Q: What does ωB97X-D3(BJ) give for the gas-phase reaction WH2Br3 + H2 → WH3Br2 + HBr?
A: The entropy change from separated reactants to the transition state on the doublet potential energy surface at 298 K and 1 bar is -119.5 J/(mol K) and the ZPVE term in the enthalpy barrier for the doublet channel with respect to infinitely separated reactants is 9.9 kJ mol⁻¹.

Q: What does ωB97X-D3(BJ) give for the gas-phase abstraction Ru(cod)(CO)3 + O → Ru(cyclo[CH2CH2CHCHCH2CHCHCH])(CO)3 + OH (cod: 1,5-cyclooctadiene)?
A: The ΔS‡(298 K, 1 bar) from separated reactants on the triplet surface is -110.9 J/(mol K) and the zero-point energy contribution to the activation enthalpy relative to the separated reactants on the triplet pathway is -15.5 kJ mol⁻¹.

Task: estimate the ωB97X-D3(BJ) result for Rh(CH2CHCH2)(CO)2 + In(CH3)3 → Rh(CH3)(CO)2 + In(CH2CHCH2)(CH3)2 (gas-phase ligand exchange).
Answer: S(TS) − S(separated reactants) at 298 K and 1 bar on the singlet spin surface -213.5 J/(mol K) and ZPE correction to the singlet barrier height measured from the isolated reactants 6.4 kJ mol⁻¹